Simulation summary

Task: estimate the DFT-LDA result for Ga7AlTe8 (P3m1) (on the lattice of Ga7AlSe8).
Answer: density of states within about 0.4 eV of the Fermi level 0.064 states/eV per atom

Q: What does r2SCAN+SOC give for Zn2AuRh3 (P4/mmm, no. 123)?
A: The density of states within about 0.4 eV of the Fermi level is 1.008 states/eV per atom.

Task: estimate the DFT (PBEsol) result for AlRuMo6C4 (P-6m2, no. 187) (with the lattice vectors of Ti6RuAlC4).
Answer: density of states within about 0.4 eV of the Fermi level 0.649 states/eV per atom

Task: estimate the r2SCAN meta-GGA result for Ag4BC (P4/mmm, no. 123).
Answer: density of states within about 0.4 eV of the Fermi level 0.455 states/eV per atom

Task: estimate the optB88-vdW result for Y4O (Pm-3m, no. 221).
Answer: density of states within about 0.4 eV of the Fermi level 1.132 states/eV per atom and highest zone-centre vibration of the computed cell 266.2 cm⁻¹

Q: What does MS-PBEl give for Sc2O (Fddd, no. 70)?
A: The density of states within about 0.4 eV of the Fermi level is 0.625 states/eV per atom.

Q: What does GFN1-xTB (tight binding) give for TiSe2 (Pbcn) (-1.6% biaxial strain in the (001) plane) (remark: doubtful: it relaxed to a cell whose proportions differ from the given one's by over 8%)?
A: The density of states within about 0.4 eV of the Fermi level is 1.720 states/eV per atom, the energy relative to the unstrained cell is 5.126 meV/atom and the mean in-plane stress, positive in tension is -2.115 GPa.

Q: What does optB88-vdW give for WAlS4 (Cmmm)?
A: The density of states within about 0.4 eV of the Fermi level is 0.552 states/eV per atom.